Calculated properties

| compound | symmetry | system | method | result |
|---|---|---|---|---|
| Mg3 Mn2 Mo7 N14 O1 Zn3 | P3m1 | temperature: 300 | Boltzmann equation in r2SCAN | average frequency-normalised phonon linewidth at 300 K (Boltzmann transport, r2SCAN) 1.12 %; relative coherence contribution to the lattice thermal conductivity at 300 K (BTE, r2SCAN) 2.00 % |
| K2 Li1 O4 V1 | P2₁2₁2₁ | temperature: 300 | Boltzmann equation in r2SCAN | average frequency-normalised phonon linewidth at 300 K (Boltzmann transport, r2SCAN) 8.20 % |
| I1 Pb1 Te4 Tl3 Zr1 | C2/c | - | Boltzmann equation in r2SCAN+rVV10 | average frequency-normalised phonon linewidth at 300 K (Boltzmann transport, r2SCAN) 10.29 % |
| Al2 Gd1 O6 Y1 | Pmn2₁ | temperature: 300 | Boltzmann equation in r2SCAN | average frequency-normalised phonon linewidth at 300 K (Boltzmann transport, r2SCAN) 1.72 %; relative coherence contribution to the lattice thermal conductivity at 300 K (BTE, r2SCAN) 7.50 % |
| Ag1 Sc1 Se2 | P3̄m1 | temperature: 300 | Boltzmann equation in r2SCAN | average frequency-normalised phonon linewidth at 300 K (Boltzmann transport, r2SCAN) 8.70 % |
| Mg1 Mn1 O6 Te1 | P4₂nm | temperature: 300 | Boltzmann equation in r2SCAN | average frequency-normalised phonon linewidth at 300 K (Boltzmann transport, r2SCAN) 0.76 %; relative coherence contribution to the lattice thermal conductivity at 300 K (BTE, r2SCAN) 1.30 % |
| Hf1 N6 Re2 W1 | Amm2 | temperature: 300 | Boltzmann equation in r2SCAN | average frequency-normalised phonon linewidth at 300 K (Boltzmann transport, r2SCAN) 0.34 %; relative coherence contribution to the lattice thermal conductivity at 300 K (BTE, r2SCAN) 0.42 % |
| B1 Cl1 Ge1 O3 | P2₁3 | temperature: 300 | Boltzmann equation in r2SCAN | average frequency-normalised phonon linewidth at 300 K (Boltzmann transport, r2SCAN) 17.87 % |
| Mn2TiO6 | P42/mnm | temperature: 300 | Boltzmann equation in r2SCAN | average frequency-normalised phonon linewidth at 300 K (Boltzmann transport, r2SCAN) 1.54 %; relative coherence contribution to the lattice thermal conductivity at 300 K (BTE, r2SCAN) 3.92 % |
| delafossite CuGaO2 | R-3m | temperature: 300 | Boltzmann equation in r2SCAN | average frequency-normalised phonon linewidth at 300 K (Boltzmann transport, r2SCAN) 1.67 %; relative coherence contribution to the lattice thermal conductivity at 300 K (BTE, r2SCAN) 0.47 % |
| MgCo2O4 | P4122 | temperature: 300 | Boltzmann equation in r2SCAN | average frequency-normalised phonon linewidth at 300 K (Boltzmann transport, r2SCAN) 0.59 %; relative coherence contribution to the lattice thermal conductivity at 300 K (BTE, r2SCAN) 1.61 % |
| Zn4B6O13 | I-43m | temperature: 300 | Boltzmann equation in r2SCAN | average frequency-normalised phonon linewidth at 300 K (Boltzmann transport, r2SCAN) 0.85 % |
| Gd2 Ge2 O7 | Fd3̄m | temperature: 300 | Boltzmann equation in r2SCAN | average frequency-normalised phonon linewidth at 300 K (Boltzmann transport, r2SCAN) 2.29 %; relative coherence contribution to the lattice thermal conductivity at 300 K (BTE, r2SCAN) 9.11 % |
| Mg3 P2 | Ia3̄ | temperature: 300 | Boltzmann equation in r2SCAN | average frequency-normalised phonon linewidth at 300 K (Boltzmann transport, r2SCAN) 1.05 % |
| Bi1 Ni1 O3 | P2₁/c | temperature: 300 | Boltzmann equation in r2SCAN | average frequency-normalised phonon linewidth at 300 K (Boltzmann transport, r2SCAN) 3.28 %; relative coherence contribution to the lattice thermal conductivity at 300 K (BTE, r2SCAN) 36.84 % |
| Bi1 Mg3 Sb5 | R3m | - | Boltzmann equation in r2SCAN+rVV10 | average frequency-normalised phonon linewidth at 300 K (Boltzmann transport, r2SCAN) 10.09 % |